DFT results

| Compound | Space group | System | Method | Formation energy [eV per atom] |
|---|---|---|---|---|
| monoclinic ordered NaSbS1.5Te0.5 | #8 | - | DFT (LDA) | -0.65 |
| SnS2 | - | 2D sheet | PET-OMAD-S+D3(BJ) (machine-learned potential) | -0.48 |